formula; space group; system; theory; remark; result
TiSi₂; Fddd; C54 structure, axes b < a < c, in tension along [010], other stresses relaxed; PBEsol; not checked against measurements; critical engineering strain ε_c at peak tensile stress 20 %
wurtzite GaN; P6₃mc; substitutional W on the Ga site, charge +3, no free-carrier scattering, 1e20 defects/cm³, averaged over directions; r²SCAN + T-matrix and Boltzmann transport; "this method missed its lab check on dopants that give free carriers; the defect's scattering is probably a little low"; "drop in κ_lat at T = 300 K 63 %; increase in thermal resistivity at 300 K 7.1 m K/kW"
beta-Si₃N₄; -; N antisite on the Si site, charge -1, C1 symmetry; RPBE at r²SCAN's lattice; the defect has a further local mode, which wasn't calculated; mean separation of the defect's nitrogen atom from 2 neighbouring nitrogen atoms 1.368 Å
(32-52) twin in MoP (WC prototype); -; -; r2SCAN; not checked against measurements; "grain boundary energy 1.686 J/m^2; grain boundary excess volume per unit area 0.22 Å"
the transition state of the gas-phase ligand exchange BF3 + BCl3 → BClF2 + BCl2F; -; singlet path, step 1 of 2; ωB97X-D3(BJ); -; "B–F separation for the bond that undergoes scission in the reaction 1.48 Å; B-F Mayer bond order (bond broken by the reaction) 0.74; B–Cl separation for the bond that undergoes scission in the reaction 1.91 Å; B-Cl Mayer bond order (bond broken by the reaction) 0.86; separation of the boron and chlorine atoms between which the reaction forms a bond 2.09 Å; boron-chlorine bond order from Mayer analysis for the bond that the reaction forms 0.62"
the gas-phase dissociative ionization e⁻ + BHCl2 → BCl2⁺ + H + 2 e⁻; -; -; B2GP-PLYP-D3(BJ)//ωB97X-D3(BJ); not checked against measurements; thermodynamic threshold (T = 0 K) 11.68 eV
Si at the coincidence interface of Ir(111) with O-terminated α-quartz SiO2(0001); -; most stable interstitial site, one solute atom per 0.83 nm², matched at 13:4 surface cells, rotated by 13.9°, SiO2 strained by -0.4% and -0.4%; r2SCAN; "not checked against measurements; an idealized interface, with no sites tried inside the SiO2; the partner has distorted; an atom of the other material was displaced"; segregation energy relative to a substitutional site in bulk Ir (negative = favorable segregation) -4.06 eV
NiAl; Pm-3m; step along [011] on the Al-ended (100) surface, unreconstructed, one layer high, from the vicinal (3 -1 1) surface with terraces 6.1 Å wide, third lowest-energy edge termination in PBEsol at midway chemical potentials, whose least coordinated atom is Al with 4 neighbours, with 1 more Al atom per period than the crystal and its terraces would have, for the Al atom with 4 neighbours within 2.98 Å; PBEsol; -; "outward displacement from the bulk position normal to the vicinal surface -0.16 Å; average relative bond-length change Δd/d_bulk -3.9 %"
an isolated pair of neutral Ar and Cr atoms; -; lowest electronic state found; scalar-relativistic r²SCAN; -; E(HOMO) at a distance of 3 Å -3.69 eV
a 6-atom Ru cluster on Co(0001); -; unreacted with the surface; RPBE; "the same calculation in r2SCAN+rVV10 missed its lab check; a larger cell may hold a lower, longer shape; its magnetic state differs between methods"; energy of the heaped or upright form less the flat-lying form 0.94 eV
polar orthorhombic (Pca21) Hf0.5Zr0.5O2 with Ga on 6.25% of the cation sites and compensating vacancies on 1.56% of the O sites; -; (111) film at 0% biaxial strain, one quasi-random Hf15Zr15Ga2O63 cell, uniform polarization reversal through the tetragonal structure; r²SCAN+rVV10; "not checked against measurements; the tetragonal structure is distorted"; "ferroelectric switching barrier 45.3 meV per formula unit; energy offset of the reversed-polarization state from the starting state, without dopant migration 35.2 meV per formula unit; P_s along c (ΔP/2) 44.7 μC/cm²; out-of-plane spontaneous polarization 26.0 μC/cm²"
a-GaZnO (Ga:Zn = 2:1); -; "O vacancy holding one H (charge 0; as H on metal; the missing O was bonded to 2 Ga and 1 Zn; nearest metals Zn at 1.8 Å, Ga at 1.8 Å, Ga at 2.4 Å, Ga at 3.0 Å and Ga at 3.3 Å)"; HSE06; "not checked against measurements; a learned potential made the glass"; energy above the average of the two neighbouring charge states (positive values indicate a form that is never stable) 0.84 eV
pre-reactive complex for the oxidative addition reaction MoI₄ + NH₃ → MoH(NH₂)I₄ in the gas phase; -; triplet; PW6B95-D3(BJ)//ωB97X-D3(BJ); not checked against measurements; H(298 K) − ΣH(free reactants, 298 K) -87.8 kJ/mol
perovskite-type SrHfO₃; -; (111) film at -2% biaxial strain, space group P21/c, pseudocubic axes a ≤ b ≤ c, single domain at 0 K and fixed strain; r²SCAN+rVV10 with PBEsol's Born charges and ε∞; not checked against measurements; "lowest principal static k-value 22.2; middle principal value of the diagonalised static permittivity tensor 23.1; static dielectric constant κ along the highest-permittivity principal axis 27.6"
α-quartz SiO₂; P3₂21; native Si interstitial, charge +1, spin 1/2, about C1 symmetry, nucleus: Si with 2 O at 1.61 to 1.85 Å and 1 Si at 2.30 Å, part of the defect and with the most spin; HSE06; "the state is in doubt; the isotropic part lacks core polarization"; "isotropic HFCC of ²⁹Si -669 MHz; A_dip(²⁹Si) (A∥ = A_iso + 2A_dip) -74.5 MHz"
IrF₃(OH) → IrF₂(OH) + F (gas phase); -; -; B2GP-PLYP-D3(BJ)//ωB97X-D3(BJ); not checked against measurements; bond dissociation energy (BDE) at 0 K 3.69 eV
gas-phase reaction ZnF2 + H2S → ZnF(SH) + HF; -; -; ωB97M-V//PBE0-D3(BJ); "not checked against measurements; the reactants first form a complex; the barrier from the reactants' complex may be much higher"; "ΔH‡ (298 K), one step, relative to separated reactants -11.6 kJ/mol; apparent Gibbs free energy barrier of the single step at 298 K and 1 bar, relative to infinitely separated reactants 25 kJ/mol; apparent Gibbs free energy barrier of the single step at 500 K and 1 bar, relative to infinitely separated reactants 51 kJ/mol; apparent Gibbs free energy barrier of the single step at 700 K and 1 bar, relative to infinitely separated reactants 76 kJ/mol"
clean (0001) facet of Ru; -; "tricarbonyl(trimethylenemethane)ruthenium adsorbed on a full inhibitor layer of pyridine (bound by pyridine → pyridine*; 2.5 per nm²), less one molecule per cell,, 1.57 nm² cell"; r²SCAN+rVV10; -; "shortest C–Ru distance between the molecule and the surface (C in the molecule, Ru in the surface) 2.03 Å; height of the precursor's Ru relative to the undisturbed layer's topmost non-H atom 0.2 Å; net QTAIM (Bader) charge of the adsorbed species -1.48 e"
WAs₂; C2/m; r2SCAN structure, axes b < c < a; HSE06 + Boltzmann transport with a constant mean free path; not checked against measurements; "transverse ordinary magnetoresistance Δρ/ρ_0 (three-axis mean, B × mean free path = 100 T·nm) 1.4 %; transverse ordinary magnetoresistance Δρ/ρ_0 (three-axis mean, B × mean free path = 1000 T·nm) 48 %; longitudinal orbital MR (three-axis average, field × mean free path = 100 T nm) 0.82 %; longitudinal orbital MR (three-axis average, field × mean free path = 1000 T nm) 22 %"
H2S adsorbed on bare Si(111), with adatoms and rest atoms (2×2); -; coverage 0.65 per nm², intact; RPA@PBEsol//r²SCAN+rVV10; "this method missed its lab check; at best metastable, as a reacted form is lower in r2SCAN+rVV10"; E_slab+ads − E_slab − E_ads,free -0.24 eV
wurtzite Al₀.₆₇Sc₀.₃₃N with 8.33% Ga on the cation sublattice; -; (0001) film at -2% biaxial strain, one quasi-random Al28Sc16Ga4N48 cell, lowest unconstrained path found for polarization reversal in 48 formula units; HSE06 on r²SCAN+rVV10 geometries; -; computed band gap (at the transition state) 4.38 eV
amorphous InGaZnO4; -; "Ga atom (neighbours O at 1.86, 1.92, 1.94 and 1.96 Å; H at 1.65 Å; nearest metal Zn at 2.81 Å; 1.65 Å from the defect) at interstitial H (charge -1; as H on metal; nearest metals Ga at 1.7 Å, Zn at 1.7 Å, Zn at 2.8 Å, Ga at 3.1 Å and Zn at 3.2 Å)"; r2SCAN; "not checked against measurements; a learned potential made the glass; usually not the lowest form at this charge; without the cell's charged background, about 0.2 eV higher per unit of positive charge; with the core hole its sign may differ"; "Ga 1s binding energy shift in the initial-state approximation, relative to the Ga mean in the pristine film -0.28 eV; initial-state ΔBE(Ga 1s) vs. the same atom without the defect -0.23 eV"
the third intermediate in the aqueous cleavage of the Ge-O bond of GeCl2(OH)-OGeH3 (a cluster model of GeO2) by acid hydrolysis with H3O⁺; -; "3 further explicit waters, etchant at 1 mol/L, associative path; at this point: adduct"; ωB97M-V/SMD//B3LYP-D4; -; "bond order (Wiberg) of the Ge–O linkage to the departing fragment 0.43; charge of the central Ge in Knizia's intrinsic atomic orbital scheme 1.45 e; partial charge on the leaving oxygen from intrinsic atomic orbital analysis -0.77 e"
monolayer MoS2, after adsorbing 2.9 H per nm²; -; 1.40 nm² cell; r²SCAN+rVV10; -; "mean Bader charge before modification of surface S bonded to 1 H of the added atoms -0.66 e; average Bader charge on surface S atoms with 1 added H, after surface modification -0.33 e; average initial length of the S–Mo back bonds left unbroken by the modification, for surface S atoms that bond to 1 added H 2.403 Å; mean interatomic distance along intact S–Mo back bonds in the modified surface, for surface S binding 1 added H 2.673 Å"
TiN(153) surface; Fm-3m; unreconstructed, vicinal to N-ended (111), second lowest-energy edge termination in PBEsol at midway chemical potentials, whose least coordinated atom is N with 2 neighbours, stoichiometric; r²SCAN+rVV10 on rescaled PBEsol geometries; "not checked against measurements; a single point with large forces left, so relaxing it would change the energy; may include a rearrangement that the flat terrace's cell can't make"; γ_surf (chemical potentials midway between the pure elements' limits) 3.75 J/m^2
amorphous oxide with a metal composition of In:Ga:Zn = 1:3:6; -; "Ga atom (neighbours O at 1.80, 1.81 and 1.87 Å; H at 1.65 Å; nearest metal Zn at 2.64 Å; 1.65 Å from the defect) at an O vacancy holding one H (charge +1; as H on metal; the missing O was bonded to 2 Ga and 2 Zn; nearest metals Ga at 1.9 Å, Zn at 2.1 Å, Zn at 2.5 Å, Ga at 3.0 Å and Zn at 3.1 Å)"; HSE06 ΔSCF on r²SCAN geometries; "not checked against measurements; a learned potential made the glass; without the cell's charged background, about 0.2 eV higher per unit of positive charge"; gallium 2p core-level binding energy minus its mean value in the film without defects -0.20 eV
tetragonal (P42/nmc) ZrO2 with Bi on 12.5% of the cation sites and compensating vacancies on 3.12% of the O sites; -; stress-free, one quasi-random Zr28Bi4O62 cell; LDA; "not checked against measurements; the tetragonal cell is distorted, and is tetragonal only on average"; tr(ε_∞)/3 5.80
NbN; P-6m2; silicon impurity atoms dissolved, rich limits set by the pure elements or spontaneous vacancies, ignoring other compounds; PBEsol on r²SCAN geometries; the same calculation in r2SCAN missed its lab check; "Nb-rich equilibrium activation enthalpy of diffusion via V_Nb, with its most stable site as the zero of energy 6.75 eV; equilibrium E_a for N-vacancy-assisted diffusion from the ground-state site, Nb-rich 4.97 eV; equilibrium E_a for Nb-vacancy-assisted diffusion from the ground-state site, N-rich 3.21 eV; N-rich equilibrium activation enthalpy of diffusion via V_N, with its most stable site as the zero of energy 12.07 eV"
cyclo[CCHCH(O)CHCHCH] adsorbed on Mo(321); -; -; rev-vdW-DF2; this method missed its lab check; formation energy relative to H₂O(g), CH₄(g) and H₂(g) 4.35 eV
the gas-phase dissociation TaF4(NH2) → TaF3(NH2) + F; -; -; B2GP-PLYP-D3(BJ)//ωB97X-D3(BJ); not checked against measurements; bond dissociation energy (BDE) at 0 K 6.29 eV
baddeleyite (ZrO₂); -; substitutional Ag on the Zr site; DD-RSH-CAM; less sure for a partly filled d or f shell; "triple acceptor level (−2/−3) above E_v 3.27 eV; triple acceptor level (−2/−3) below E_c 3.02 eV"
Heusler SnNi₂Mg; -; -; r2SCAN; not checked against measurements; "spin-summed Fermi surface area 37.2 Å⁻²; average Fermi velocity 7.16 ×10⁵ m/s; density of states at the Fermi level 0.472 states/(eV atom)"